Compound; Symmetry; Case; Method; Remark; Calculated E_gap [eV]
In₂KAgO₂; Cm, No. 8; -; r2SCAN; -; 0.00
Ga₂TiMg; P4/mmm, No. 123; -; r2SCAN; -; 0.00
W₄Te₅S₃; Cm, No. 8; -; optB88-vdW; -; 0.78
AlCoCa₂O₆; C2/m, No. 12; fixed Ca₂IrAlO₆ cell; HSEsol; doubtful: the run may have ended in a false, metastable or unconverged electronic or spin state; 0.00
Pt₂ZrS₄Se₂; P3m1, No. 156; -; HSE06; -; 0.87
C₄H₁₁NO₂S; Pmn2₁, No. 31; under +3.38% shear between [100] and [001]; evGW0@r2SCAN; -; 9.33
ZnHgMg₂S₄; R3m, No. 160; R3m atomic arrangement with 10% mixed pairs; PBEsol; -; 0.61
SnGeSi₈; Imm2, No. 44; -1% strain applied along the [001] axis; HSE06; -; 0.78